Simulation summary

According to r²SCAN+rVV10, amorphous 52.3Ta2O5-27.9Y2O3-19.8HfO2 (mol%) (remark: a learned potential made the glass) has a phonon heat capacity C_v(100 K) in the harmonic approximation of 0.138 J/g·K, a phonon heat capacity C_v(150 K) in the harmonic approximation of 0.202 J/g·K, a phonon heat capacity C_v(200 K) in the harmonic approximation of 0.252 J/g·K, a phonon heat capacity C_v(250 K) in the harmonic approximation of 0.289 J/g·K, a phonon heat capacity C_v(300 K) in the harmonic approximation of 0.316 J/g·K and a phonon heat capacity C_v(400 K) in the harmonic approximation of 0.352 J/g·K.